rhombohedral Ca2SbCl [R-3m]
functional: r2SCAN+rVV10
shear modulus: 15 GPa
Young's modulus: 38 GPa